DFT results

## NpHg₂O₄ (#14)
r2SCAN+rVV10 results
bulk modulus: 52 GPa

## Ru4ZnP2 (P4/mmm)
r²SCAN results
bulk modulus: 253 GPa